FeCoPt2 (#139) | PBEsol+DMFT | largest lasting moment of a d shell in the paramagnet: 2.631 μB | largest instantaneous moment of a d shell: 2.849 μB
K2MnH6 (Fm-3m) | PBEsol+DMFT | largest lasting moment of a d shell in the paramagnet: 3.265 μB | largest instantaneous moment of a d shell: 3.423 μB
FeGa (#166) | PBEsol+DMFT | largest lasting moment of a d shell in the paramagnet: 1.417 μB | largest instantaneous moment of a d shell: 2.127 μB
Y2Ni3MnGe4 (#21) | PBEsol+DMFT (remark: not the ground state) | largest lasting moment of a d shell in the paramagnet: 2.942 μB | largest instantaneous moment of a d shell: 3.256 μB
RuGeSi(001) surface (#129), film 10.7 angstroms in thickness | PBEsol+DMFT | largest lasting moment of a d shell in the paramagnet: 0.066 μB | largest instantaneous moment of a d shell: 1.418 μB | mass enhancement of the quasiparticles: 1.041
RhPdAs, (100) film, about 8 Å thick (on the ordered crystal's own axes), with Ir for the outermost Rh | PBEsol+DMFT | largest lasting moment of a d shell in the paramagnet: 0.044 μB | largest instantaneous moment of a d shell: 1.197 μB | mass enhancement of the quasiparticles: 1.036
Ba2MnO3 (#15) | PBEsol+DMFT (remark: not the ground state) | largest lasting moment of a d shell in the paramagnet: 4.763 μB | largest instantaneous moment of a d shell: 4.788 μB
LaYMn4Si4 (#123), neutral manganese-on-silicon antisite defect (5-fold site), 30 atoms per supercell | PBEsol+DMFT | largest lasting moment of a d shell in the paramagnet: 2.227 μB | largest instantaneous moment of a d shell: 2.793 μB
Co2PtNi2Al5 (#123) | PBEsol+DMFT | largest lasting moment of a d shell in the paramagnet: 0.156 μB | largest instantaneous moment of a d shell: 1.321 μB | mass enhancement of the quasiparticles: 1.236
L10 NiPt | PBEsol+DMFT | largest lasting moment of a d shell in the paramagnet: 0.309 μB | largest instantaneous moment of a d shell: 1.063 μB | mass enhancement of the quasiparticles: 1.604
Ti3Cr3CN5 (#156), neutral vacancy on the nitrogen sublattice (site 4 of 5), 48 atoms per supercell | PBEsol+DMFT (remark: not the ground state) | largest lasting moment of a d shell in the paramagnet: 2.795 μB | largest instantaneous moment of a d shell: 3.088 μB
Mg14MnGa (P-6m2), neutral N interstitial, 48-atom cell | PBEsol+DMFT | largest lasting moment of a d shell in the paramagnet: 3.411 μB | largest instantaneous moment of a d shell: 3.515 μB
Hf3Ti3VN7 (#160), molybdenum substitutional on hafnium (site 1 of 3), with 11.1% molybdenum | PBEsol+DMFT | largest lasting moment of a d shell in the paramagnet: 0.762 μB | largest instantaneous moment of a d shell: 1.921 μB
MnGa2S3Te (P1), neutral S vacancy (site 2 of 3), 35-atom cell | PBEsol+DMFT | largest lasting moment of a d shell in the paramagnet: 4.799 μB | largest instantaneous moment of a d shell: 4.821 μB
TiCu4 (Pnma) | PBEsol+DMFT | largest lasting moment of a d shell in the paramagnet: 0.125 μB | largest instantaneous moment of a d shell: 1.678 μB | mass enhancement of the quasiparticles: 1.119
Ti2CuAl3(10-10) surface (#194), film 4.4 angstroms in thickness | PBEsol+DMFT | largest lasting moment of a d shell in the paramagnet: 0.555 μB | largest instantaneous moment of a d shell: 1.731 μB | mass enhancement of the quasiparticles: 1.408
TaFePt14 (#123) | PBEsol+DMFT | largest lasting moment of a d shell in the paramagnet: 2.664 μB | largest instantaneous moment of a d shell: 2.820 μB
FeIrGa (#189), neutral vacancy on the iron sublattice, 27 atoms per supercell | PBEsol+DMFT | largest lasting moment of a d shell in the paramagnet: 2.648 μB | largest instantaneous moment of a d shell: 2.838 μB
TiW(010) surface (#67), film 4.5 angstroms in thickness | PBEsol+DMFT | largest lasting moment of a d shell in the paramagnet: 0.313 μB | largest instantaneous moment of a d shell: 1.670 μB | mass enhancement of the quasiparticles: 1.191
PtNiGe2 (#11) | PBEsol+DMFT | largest lasting moment of a d shell in the paramagnet: 0.055 μB | largest instantaneous moment of a d shell: 0.983 μB | mass enhancement of the quasiparticles: 1.129
Nb2AlC MAX phase (P63/mmc), Fe substituting for Al, 12.5% Fe | PBEsol+DMFT | largest lasting moment of a d shell in the paramagnet: 2.455 μB | largest instantaneous moment of a d shell: 2.712 μB
Ga2Te5 (#87), niobium substitutional on gallium, with 25% niobium | PBEsol+DMFT | largest lasting moment of a d shell in the paramagnet: 1.573 μB | largest instantaneous moment of a d shell: 2.182 μB
CuHgF5 (#12), cadmium substitutional on mercury, sublattice concentration 1/4 | PBEsol+DMFT | largest lasting moment of a d shell in the paramagnet: 1.826 μB | largest instantaneous moment of a d shell: 1.867 μB
TiCo4Al3 (I4/mmm), neutral Ti vacancy, 32-atom cell | PBEsol+DMFT | largest lasting moment of a d shell in the paramagnet: 0.164 μB | largest instantaneous moment of a d shell: 1.584 μB
Mn3Rh2Se8 (#12) | PBEsol+DMFT (remark: not the ground state) | largest lasting moment of a d shell in the paramagnet: 4.404 μB | largest instantaneous moment of a d shell: 4.458 μB
MnFe3 (#123) | PBEsol+DMFT | largest lasting moment of a d shell in the paramagnet: 1.781 μB | largest instantaneous moment of a d shell: 2.594 μB
NiSe2 (#164), 2D sheet, N = 5 layers | PBEsol+DMFT | largest lasting moment of a d shell in the paramagnet: 0.082 μB | largest instantaneous moment of a d shell: 1.090 μB | mass enhancement of the quasiparticles: 1.132
VF3 (#221) | PBEsol+DMFT | largest lasting moment of a d shell in the paramagnet: 1.960 μB | largest instantaneous moment of a d shell: 2.079 μB
Sc3Zr3MnSb2 (P-62m) | PBEsol+DMFT | largest lasting moment of a d shell in the paramagnet: 1.125 μB | largest instantaneous moment of a d shell: 2.319 μB | mass enhancement of the quasiparticles: 1.262
Mn2CoFe3 (P-3m1) | PBEsol+DMFT | largest lasting moment of a d shell in the paramagnet: 1.821 μB | largest instantaneous moment of a d shell: 2.633 μB
Mn5Ni (P-62m) | PBEsol+DMFT | largest lasting moment of a d shell in the paramagnet: 0.471 μB | largest instantaneous moment of a d shell: 2.093 μB | mass enhancement of the quasiparticles: 1.557
MoReS3Se (#10) | PBEsol+DMFT | largest lasting moment of a d shell in the paramagnet: 0.118 μB | largest instantaneous moment of a d shell: 1.736 μB | mass enhancement of the quasiparticles: 1.035